Computed values

Calculations on the initial uptake of tricarbonyl(trimethylenemethane)ruthenium after the inhibitor acetic acid (100 Pa; a full layer wherever it stays) on clean Ru(0001) vs. amorphous HfO2 with 6.7 OH/nm² (precursor partial pressure 10 Pa) with transition-state theory on r2SCAN+rVV10 (no better than guessing on published processes) (remark: this method missed its lab check on sticking probabilities; first steps on ideal surfaces, not a film's selectivity; one patch of a glass that a learned potential made; this approach missed its lab check on selectivity; uptake on HfO2 may be too high; uptake on Ru(0001) is rough) yield a log10 of the ratio of the uptake rate on Ru(0001) to that on HfO2 at 150 °C of -8.3, a log10 of the ratio of the uptake rate on Ru(0001) to that on HfO2 at 250 °C of -6.9 and a log10 of the ratio of the uptake rate on Ru(0001) to that on HfO2 at 350 °C of -5.9.